When WAu4 in I4/m is calculated with SevenNet-l3i5 (machine-learned potential), the formation energy is 0.39 eV atom⁻¹.
We ran RPA@r2SCAN on TiNb5B3 in R3 and found that its formation energy is -0.31 eV atom⁻¹.
We ran PBEsol on UPd4Sn in F-43m and found that its formation energy is -0.36 eV atom⁻¹.
In the lab, ZnFe2O4 (cubic, Fd-3m) shows a formation enthalpy of -1171 kJ/mol. When ZnFe2O4 in I41/amd is calculated with MS-B86bl (remark: doubtful: it includes the strain energy of another functional's geometry), the formation energy is -1.21 eV atom⁻¹.
When Mg3ZnSe2Te2 in Pmm2 is calculated with r2SCAN+SOC, the formation energy is -1.09 eV atom⁻¹.
We ran r2SCAN on Y4Sb3Se in Pmm2 and found that its formation energy is -1.50 eV atom⁻¹.
We ran MACE-MPA-0 (machine-learned potential) on Mo4C3 in R-3m and found that its formation energy is 0.00 eV atom⁻¹.
We ran r2SCAN on MoGeO4 in P-421m and found that its formation energy is -1.93 eV atom⁻¹.